Simulation summary

[r2SCAN on HSE06 geometries] β-Si₃N₄, aluminum replacing silicon adjacent to titanium replacing silicon, charge 0, spin 1/2, about C1 symmetry, nucleus: N with 3 Si at 1.74 to 1.76 Å, 2.86 Å from the atom with the most spin: ¹⁴N NQCC = -1.39 MHz, N↑ − N↓ in the atom's Voronoi cell = 0.100 electrons
[r2SCAN on HSE06 geometries] BN in F-43m, vacancy of B next to interstitial H, charge 0, spin 1, about C3v symmetry, nucleus: N with 4 B at 1.56 to 1.58 Å, 2.46 Å from the atom with the most spin, mean of 6 alike: ¹⁴N NQCC = 0.23 MHz, N↑ − N↓ in the atom's Voronoi cell = 0.041 electrons
[r2SCAN on HSE06 geometries] wurtzite GaN in P63mc, Fe on Ga's site next to P on N's site, charge +1, spin 2, about C3v symmetry, nucleus: N with 1 Fe at 1.91 Å and 3 Ga at 1.96 to 1.98 Å, 1.91 Å from the atom with the most spin, mean of 3 alike (remark: may be spin-contaminated): ¹⁴N NQCC = 0.61 MHz, N↑ − N↓ in the atom's Voronoi cell = 0.153 electrons
[r2SCAN on HSE06 geometries] beta-Ga₂O₃, nitrogen replacing oxygen adjacent to lithium at an interstitial site, charge +1, spin 1/2, on the O site with 3 Ga at a mean 1.87 Å, about C1 symmetry, nucleus: N with 3 Ga at 1.89 to 1.95 Å, part of the defect and with the most spin: ¹⁴N NQCC = 4.03 MHz, N↑ − N↓ in the atom's Voronoi cell = 0.873 electrons
[r2SCAN on HSE06 geometries] C in Fd-3m, Mg on C's site next to N on C's site, charge +1, spin 1, about C3v symmetry, nucleus: N with 3 C at 1.49 Å and 1 Mg at 1.80 Å, part of the defect, 3.02 Å from the atom with the most spin: ¹⁴N NQCC = -7.04 MHz, N↑ − N↓ in the atom's Voronoi cell = 0.001 electrons
[r2SCAN on HSE06 geometries] 2H-AlN, magnesium replacing aluminum adjacent to sulfur replacing nitrogen, charge +1, spin 1/2, about Cs symmetry, nucleus: N with 4 Al at 1.87 to 1.90 Å, 2.92 Å from the atom with the most spin, mean of 2 alike: ¹⁴N NQCC = 0.16 MHz, N↑ − N↓ in the atom's Voronoi cell = 0.049 electrons
[r2SCAN on HSE06 geometries] bixbyite In2O3 in Ia-3, Mo on In's site next to N on O's site, charge +1, spin 1/2, on the In site with 6 O at a mean 2.19 Å, about C1 symmetry, nucleus: N with 1 Mo at 1.76 Å and 3 In at 2.25 to 2.46 Å, part of the defect, 1.76 Å from the atom with the most spin: ¹⁴N NQCC = -1.48 MHz, N↑ − N↓ in the atom's Voronoi cell = -0.063 electrons
[r2SCAN on HSE06 geometries] HfO2 in Pca21, N on O's site next to N on O's site, charge -1, spin 1/2, on the O site with 3 Hf at a mean 2.10 Å and the O site with 4 Hf at a mean 2.18 Å, about C1 symmetry, nucleus: N with 3 Hf at 2.10 to 2.17 Å, part of the defect and with the most spin (remark: this charge is never the stable one; the electron may be partly the host's own): ¹⁴N NQCC = 5.74 MHz, N↑ − N↓ in the atom's Voronoi cell = 0.793 electrons
[DD-PBE0 on HSE06 geometries] HfZrO4 in Pc, C on O's site next to N on O's site, polar orthorhombic phase, Hf and Zr in alternate (001) planes, charge 0, spin 1/2, on the O site with 2 Hf and 2 Zr at a mean 2.19 Å and the O site with 2 Hf and 2 Zr at a mean 2.19 Å, about C1 symmetry, nucleus: N with 1 C at 1.43 Å, 2 Zr at 2.15 to 2.17 Å and 2 Hf at 2.41 to 2.56 Å, part of the defect, 1.43 Å from the atom with the most spin (remark: the sign means little, as η is near 1): ¹⁴N NQCC = -2.55 MHz
[r2SCAN on HSE06 geometries] θ-Al₂O₃ in C2/m, no. 12, nitrogen replacing oxygen adjacent to an aluminum vacancy defect, charge -1, spin 1/2, on the Al site with 4 O at a mean 1.77 Å and the O site with 3 Al at a mean 1.79 Å, about C1 symmetry, nucleus: N with 1 O at 1.35 Å and 2 Al at 1.89 to 2.02 Å, part of the defect and with the most spin (remark: this charge is never the stable one): ¹⁴N NQCC = -5.91 MHz, N↑ − N↓ in the atom's Voronoi cell = 0.585 electrons
[HSE06] monoclinic ZrO₂ in P2₁/c, no. 14, nitrogen replacing oxygen adjacent to silicon replacing zirconium, charge +2, spin 1/2, on the O site with 3 Zr at a mean 2.09 Å, about C1 symmetry, nucleus: N with 1 O at 1.36 Å, 1 Si at 1.84 Å and 1 Zr at 2.24 Å, part of the defect and with the most spin (remark: the sign means little, as η is near 1): ¹⁴N NQCC = -5.07 MHz, asymmetry of the EFG tensor = 0.95